First-principles data

With PET-MAD-S 1.6 (machine-learned potential), we obtain for SbGaN2 [R3m] (remark: doubtful: it relaxed to a cell whose proportions differ from the given one's by over 8%) a volume of 15.8 Å3/atom.
Calculations on AgYBaSTeSe [Cmc2_1] with PET-OMAD-S (machine-learned potential) yield a volume of 26.5 Å3/atom.